DFT results

Compound	Space group	Method	V/N [Å³ per atom]
ZrPd8	No. 139	r2SCAN+rVV10	15.2